{"formula": "Si2H6* → 2 SiH3* on Si-precovered Mo(321) (5.4 Si/nm²)", "case": "cell cross-section 1.11 nm^2", "xc": "harmonic transition-state theory on rev-vdW-DF2", "remark": "this method missed its lab check on clean surfaces' barriers; the barrier may be far too high, as the top wasn't joined to the reactant; no saddle, as the path falls straight to the products; further bonds break past the saddle", "log10 of the reaction probability per collision from the gas (300 °C)": 0.0}
{"formula": "reaction Ru(cymene)(chd)* → Ru(cyclo[CH2CHCHCHCHCH])(cymene)* + H* on Ru(10-15) precovered with 11.8 H per nm²", "case": "1.69 nm² cell, chd: 1,3-cyclohexadiene, cymene: p-cymene", "xc": "harmonic transition-state theory on optB88-vdW//rev-vdW-DF2", "remark": "the same calculation in rev-vdW-DF2 missed its lab check on clean surfaces' barriers; no saddle, as the path falls straight to the products; may be too fast, as any rise to the separated fragments isn't counted", "log10 of the reaction probability per collision from the gas (300 °C, if the layer doesn't block it)": 0.0}